formula	case	theory	C-O internuclear distance [Å]	C-H internuclear distance [Å]	hydrogen–carbon–oxygen angle [deg]
gaseous HCO⁺	singlet, cation of: formyl radical	ωB97X-D3(BJ)	1.102	1.098	180